Calculated properties

compound	system	functional	remark	result
amorphous GaZnO_x (Ga/Zn = 1/1)	O atom (bonded to 1 Ga and 2 Zn at 1.83 to 1.99 Å), no defects, quench #6	HSE06 on r2SCAN geometries	such values missed their lab check; a learned potential made the glass; the sign means little, as η is near 1	¹⁷O quadrupolar coupling constant C_Q 4.17 MHz
amorphous Ga-Zn oxide (Ga:Zn = 1:5)	O atom (bonded to 4 Zn; 3.89 Å from the defect) at interstitial H (charge -1; as a hydroxyl; nearest metals Zn at 2.4 Å, Zn at 2.5 Å, Zn at 2.5 Å, Zn at 2.8 Å and Zn at 3.1 Å)	DFT-r2SCAN	such values missed their lab check; a learned potential made the glass; it may ionize in a larger cell; metals trap two of the electrons, and in HSE06 such forms are almost never as stable as charge +1	¹⁷O quadrupolar coupling constant C_Q -1.71 MHz; quadrupole asymmetry parameter η 0.59
amorphous indium gallium zinc oxide with an atomic ratio of In:Ga:Zn = 1:4:1	O atom (bonded to 2 Ga and 1 Zn; 3.10 Å from the defect) at an O vacancy (charge 0; the missing O was bonded to 2 Ga and 1 Zn; nearest metals Ga at 1.6 Å, Zn at 1.7 Å, Ga at 2.2 Å, Ga at 2.6 Å and In at 3.3 Å)	DFT-r2SCAN	such values missed their lab check; a learned potential made the glass	¹⁷O quadrupolar coupling constant C_Q 5.81 MHz; quadrupole asymmetry parameter η 0.29
amorphous InZnO_x (In/Zn = 1/3)	O atom (bonded to 3 In and 1 Zn at 2.05 to 2.23 Å), no defects, quench #6	DFT-r2SCAN	such values missed their lab check; a learned potential made the glass	¹⁷O quadrupolar coupling constant C_Q 3.64 MHz; quadrupole asymmetry parameter η 0.60
amorphous GaZnO_x (Ga/Zn = 2/1)	O atom (bonded to 2 Ga and 2 Zn at 1.90 to 2.09 Å), no defects, quench #8	DFT-r2SCAN	such values missed their lab check; a learned potential made the glass	¹⁷O quadrupolar coupling constant C_Q -2.09 MHz; quadrupole asymmetry parameter η 0.84
amorphous InZnO_x (In/Zn = 1/2)	O atom (bonded to 2 In and 2 Zn; 3.95 Å from the defect) at an O vacancy (charge +2; the missing O was bonded to 5 Zn; nearest metals Zn at 2.0 Å, Zn at 2.1 Å, Zn at 2.1 Å, Zn at 2.5 Å and Zn at 2.5 Å)	HSE06 on r2SCAN geometries	such values missed their lab check; a learned potential made the glass; includes a lasting rearrangement of the glass	¹⁷O quadrupolar coupling constant C_Q 1.15 MHz
amorphous InGaO_x (In/Ga = 1/5)	O atom (bonded to 1 In and 2 Ga at 1.84 to 2.14 Å), no defects, quench #8	HSE06 on r2SCAN geometries	such values missed their lab check; a learned potential made the glass	¹⁷O quadrupolar coupling constant C_Q 5.51 MHz
amorphous GaZnO_x (Ga/Zn = 5/1)	O atom (bonded to 3 Ga; 3.27 Å from the defect) at an O vacancy holding one H (charge -1; as H on metal; the missing O was bonded to 2 Ga and 1 Zn; nearest metals Ga at 1.6 Å, Ga at 1.6 Å, Zn at 2.3 Å, Ga at 2.9 Å and Ga at 3.1 Å)	HSE06 on r2SCAN geometries	such values missed their lab check; a learned potential made the glass; metals trap two of the electrons	¹⁷O quadrupolar coupling constant C_Q 5.70 MHz
amorphous InGaO_x (In/Ga = 3/1)	O atom (bonded to 3 In and 1 Ga; 3.94 Å from the defect) at interstitial H (charge +1; as a hydroxyl; nearest metals Ga at 2.5 Å, In at 2.5 Å, Ga at 2.7 Å, In at 2.7 Å and Ga at 3.0 Å)	LAK on r2SCAN geometries	such values missed their lab check; a learned potential made the glass; includes a lasting rearrangement of the glass	¹⁷O quadrupolar coupling constant C_Q 2.33 MHz
amorphous GaZnO_x (Ga/Zn = 1/2)	O atom (bonded to 1 Ga and 2 Zn; 3.11 Å from the defect) at an O vacancy (charge 0; the missing O was bonded to 1 Ga and 2 Zn; nearest metals Zn at 1.6 Å, Zn at 1.6 Å, Ga at 1.6 Å, Zn at 3.3 Å and Zn at 3.4 Å)	DFT-r2SCAN	such values missed their lab check; a learned potential made the glass; the sign means little, as η is near 1	¹⁷O quadrupolar coupling constant C_Q -3.78 MHz; quadrupole asymmetry parameter η 0.91
amorphous indium gallium zinc oxide with an atomic ratio of In:Ga:Zn = 10:1:1	O atom (bonded to 4 In; 2.97 Å from the defect) at an O vacancy holding one H (charge +1; as H on metal; the missing O was bonded to 4 In; nearest metals In at 2.1 Å, In at 2.1 Å, In at 2.5 Å, In at 2.9 Å and Zn at 3.7 Å)	HSE06 on r2SCAN geometries	such values missed their lab check; a learned potential made the glass	¹⁷O quadrupolar coupling constant C_Q 2.76 MHz
amorphous indium gallium zinc oxide with an atomic ratio of In:Ga:Zn = 3:1:2	O atom (bonded to 3 In and 1 Ga; 3.85 Å from the defect) at an O vacancy holding one H (charge -1; as H on metal; the missing O was bonded to 1 In and 2 Zn; nearest metals Zn at 1.8 Å, Zn at 2.0 Å, In at 2.1 Å, In at 3.3 Å and Ga at 3.4 Å)	LAK on r2SCAN geometries	such values missed their lab check; a learned potential made the glass; it may ionize in a larger cell; metals trap two of the electrons, and in HSE06 such forms are almost never as stable as charge +1	¹⁷O quadrupolar coupling constant C_Q -2.22 MHz